{"formula": "ZnCoSr2O2Se2", "sg": "P3m1", "xc": "r2SCAN", "remark": "not the ground state", "calculated band gap [eV]": 1.06}
{"formula": "In3Ga3AlAs7", "sg": "R3m", "case": "on the lattice of In3Ga3AlP7", "xc": "HSE06", "calculated band gap [eV]": 1.34}
{"formula": "YZn2Si", "sg": "Amm2", "xc": "HSE06", "calculated band gap [eV]": 0.00}
{"formula": "SnMoW6", "sg": "Pm-3", "xc": "r²SCAN+SOC", "calculated band gap [eV]": 0.00}
{"formula": "AuAgS2", "sg": "C2/m", "case": "uniaxial [100] strain of +1%", "xc": "LDA (VWN)", "calculated band gap [eV]": 0.00}
{"formula": "ordered KBr0.5Cl0.5", "sg": "P-6m2", "xc": "DSH+SOC", "calculated band gap [eV]": 8.30}
{"formula": "BiAcRb2S4", "sg": "P2/m", "case": "under 4 GPa", "xc": "DD-RSH-CAM", "calculated band gap [eV]": 3.15}
{"formula": "ordered BaMg0.5Cd0.5Zn2Au2", "sg": "C2/m", "xc": "r²SCAN+rVV10", "calculated band gap [eV]": 0.00}
{"formula": "NH4At", "sg": "Imm2", "case": "+2% (001) biaxial strain", "xc": "LDA+SOC", "calculated band gap [eV]": 1.92}
{"formula": "HfCa6Se8", "sg": "Fm-3m", "xc": "AK13", "calculated band gap [eV]": 2.91}
{"formula": "BeO", "sg": "F-43m", "case": "+3% (001) biaxial strain, out-of-plane dimension fixed", "xc": "HSE06", "calculated band gap [eV]": 8.31, "lab value": "unstrained BeO (P63mc): band gap 10.59 eV (ground-state structure, not zinc-blende)"}
{"formula": "Sn2ZnY", "sg": "P4/nmm", "case": "+0.5% (001) biaxial strain", "xc": "HSE06", "calculated band gap [eV]": 0.00}
{"formula": "In2Pd", "sg": "I4/mcm", "xc": "mBEEF", "calculated band gap [eV]": 0.00}
{"formula": "A15 SnTa3", "xc": "optB88-vdW", "calculated band gap [eV]": 0.00, "lab value": "band gap 0 eV (A15, a metal, no gap)"}
{"formula": "MgPd5", "sg": "P-62m", "xc": "PBEsol", "calculated band gap [eV]": 0.00}
{"formula": "RuV2", "sg": "I4/mmm", "xc": "revTPSS", "calculated band gap [eV]": 0.00}